Q: What does r2SCAN + spin-orbit coupling give for calcium gallium phosphide (Ca₃Ga₂P₄) (space group C2/c)?
A: The spin-orbit-induced spin splitting in the valence band is 0.00 meV, the valence-band spin-splitting coefficient α is 0.00 eV Å, the spin-splitting energy ΔE (CB) is 0.00 meV and the spin-splitting coefficient α_CB is 0.00 eV Å.

Q: What does r2SCAN + spin-orbit coupling give for ordered CsSn₀.₂₅Ge₀.₇₅Cl₃ (space group Im3̄m)?
A: The spin-orbit-induced spin splitting in the valence band is 0.00 meV, the valence-band spin-splitting coefficient α is 0.00 eV Å, the split-off gap in the conduction band is 0.27 eV, the spin-splitting energy ΔE (CB) is 0.00 meV and the spin-splitting coefficient α_CB is 0.00 eV Å.

Task: estimate the r2SCAN + spin-orbit coupling result for lanthanum indium tungsten oxide (LaInWO₆) (space group P3̄1c).
Answer: spin-orbit-induced spin splitting in the valence band 0.00 meV, valence-band spin-splitting coefficient α 0.00 eV Å, spin-splitting energy ΔE (CB) 0.00 meV and spin-splitting coefficient α_CB 0.00 eV Å

Q: What does r2SCAN + spin-orbit coupling give for CH₄LiO₃P (space group P2₁/c)?
A: The spin-orbit-induced spin splitting in the valence band is 0.00 meV, the valence-band spin-splitting coefficient α is 0.00 eV Å, the spin-splitting energy ΔE (CB) is 0.00 meV and the spin-splitting coefficient α_CB is 0.00 eV Å.

Q: What does r2SCAN + spin-orbit coupling give for C₁₉H₁₃ClO₂ (space group P2₁)?
A: The spin-orbit-induced spin splitting in the valence band is 0.00 meV and the spin-splitting energy ΔE (CB) is 0.00 meV.

Q: What does r2SCAN + spin-orbit coupling give for K2S3 (space group Cmc21)?
A: The spin-orbit-induced spin splitting in the valence band is 3 meV and the spin-splitting energy ΔE (CB) is 0.00 meV.

Task: estimate the r2SCAN + spin-orbit coupling result for silver palladium tin fluoride (Ag₂PdSnF₈) (space group P1̄).
Answer: spin-orbit-induced spin splitting in the valence band 0.00 meV, valence-band spin-splitting coefficient α 0.00 eV Å, spin-splitting energy ΔE (CB) 0.00 meV and spin-splitting coefficient α_CB 0.00 eV Å

Q: What does r2SCAN + spin-orbit coupling give for C2H6Cd3I6N2O2 (space group Pnnm)?
A: The spin-orbit-induced spin splitting in the valence band is 0.00 meV, the valence-band spin-splitting coefficient α is 0.00 eV Å, the spin-splitting energy ΔE (CB) is 0.00 meV and the spin-splitting coefficient α_CB is 0.00 eV Å.

Q: What does r2SCAN + spin-orbit coupling give for potassium lutetium molybdenum oxide (KLuMo₂O₈) (space group Pbcn)?
A: The spin-orbit-induced spin splitting in the valence band is 0.00 meV, the valence-band spin-splitting coefficient α is 0.00 eV Å, the spin-splitting energy ΔE (CB) is 0.00 meV and the spin-splitting coefficient α_CB is 0.00 eV Å.

Q: What does r2SCAN + spin-orbit coupling give for KAgTeBr6 (space group P312)?
A: The spin-orbit-induced spin splitting in the valence band is 35 meV and the spin-splitting energy ΔE (CB) is 250 meV.

Q: What does r2SCAN + spin-orbit coupling give for SrAg₂GeSe₄ (space group Pmn2₁)?
A: The spin-orbit-induced spin splitting in the valence band is 3 meV, the valence-band spin-splitting coefficient α is 0.12 eV Å, the spin-splitting energy ΔE (CB) is 0.00 meV and the spin-splitting coefficient α_CB is 0.05 eV Å.

Task: estimate the r2SCAN + spin-orbit coupling result for Li₂GeAs₂ (space group P2₁/c).
Answer: spin-orbit-induced spin splitting in the valence band 0.00 meV, valence-band spin-splitting coefficient α 0.00 eV Å, spin-splitting energy ΔE (CB) 0.00 meV and spin-splitting coefficient α_CB 0.00 eV Å

Task: estimate the r2SCAN + spin-orbit coupling result for strontium aluminum hydride (SrAl₂H₈) (space group C2/m).
Answer: spin-orbit-induced spin splitting in the valence band 0.00 meV, valence-band spin-splitting coefficient α 0.00 eV Å, spin-splitting energy ΔE (CB) 0.00 meV and spin-splitting coefficient α_CB 0.00 eV Å

Task: estimate the r2SCAN + spin-orbit coupling result for barium cadmium antimonide (Ba₂Cd₂Sb₃) (space group C2/m).
Answer: spin-orbit-induced spin splitting in the valence band 0.00 meV, valence-band spin-splitting coefficient α 0.00 eV Å, spin-splitting energy ΔE (CB) 0.00 meV and spin-splitting coefficient α_CB 0.00 eV Å

Task: estimate the r2SCAN + spin-orbit coupling result for SiO₂ (space group P2₁/c).
Answer: spin-orbit-induced spin splitting in the valence band 0.00 meV, valence-band spin-splitting coefficient α 0.00 eV Å, spin-splitting energy ΔE (CB) 0.00 meV and spin-splitting coefficient α_CB 0.00 eV Å

Task: estimate the r2SCAN + spin-orbit coupling result for SrAl₂GeO₆ (space group C2/c).
Answer: spin-orbit-induced spin splitting in the valence band 0.00 meV, valence-band spin-splitting coefficient α 0.00 eV Å, spin-splitting energy ΔE (CB) 0.00 meV and spin-splitting coefficient α_CB 0.00 eV Å

Q: What does r2SCAN + spin-orbit coupling give for magnesium iridium hydride (Mg₂IrH₇) (space group R3̄m)?
A: The spin-orbit-induced spin splitting in the valence band is 0.00 meV, the valence-band spin-splitting coefficient α is 0.00 eV Å, the spin-splitting energy ΔE (CB) is 0.00 meV and the spin-splitting coefficient α_CB is 0.00 eV Å.

Task: estimate the r2SCAN + spin-orbit coupling result for lithium mercury tin fluoride (Li₂HgSnF₈) (space group Cmmm).
Answer: spin-orbit-induced spin splitting in the valence band 0.00 meV, valence-band spin-splitting coefficient α 0.00 eV Å, spin-splitting energy ΔE (CB) 0.00 meV and spin-splitting coefficient α_CB 0.00 eV Å

Q: What does r2SCAN + spin-orbit coupling give for K(NH3)2Br (space group C2/c)?
A: The spin-orbit-induced spin splitting in the valence band is 0.00 meV, the valence-band spin-splitting coefficient α is 0.00 eV Å, the spin-splitting energy ΔE (CB) is 0.00 meV and the spin-splitting coefficient α_CB is 0.00 eV Å.

Q: What does r2SCAN + spin-orbit coupling give for PbTcO₄Cl (space group Pmn2₁)?
A: The spin-orbit-induced spin splitting in the valence band is 0.00 meV and the spin-splitting energy ΔE (CB) is 0.00 meV.

Task: estimate the r2SCAN + spin-orbit coupling result for ordered K₀.₅Na₀.₅LiSO₄ (space group P2₁2₁2₁).
Answer: spin-orbit-induced spin splitting in the valence band 0.00 meV and spin-splitting energy ΔE (CB) 0.00 meV

Task: estimate the r2SCAN + spin-orbit coupling result for thallium barium niobium oxide (TlBa₂NbO₆) (space group I4/m).
Answer: spin-orbit-induced spin splitting in the valence band 0.00 meV, valence-band spin-splitting coefficient α 0.00 eV Å, spin-splitting energy ΔE (CB) 0.00 meV and spin-splitting coefficient α_CB 0.00 eV Å

Q: What does r2SCAN + spin-orbit coupling give for intermetallic LiYPtSn (space group F4̄3m)?
A: The spin-orbit-induced spin splitting in the valence band is 30 meV, the spin-splitting energy ΔE (CB) is 8 meV and the spin-splitting coefficient α_CB is 0.20 eV Å.

Q: What does r2SCAN + spin-orbit coupling give for copper scandium sulfide (CuScS₂) (space group C2/m)?
A: The spin-orbit-induced spin splitting in the valence band is 0.00 meV, the valence-band spin-splitting coefficient α is 0.00 eV Å, the spin-splitting energy ΔE (CB) is 0.00 meV and the spin-splitting coefficient α_CB is 0.00 eV Å.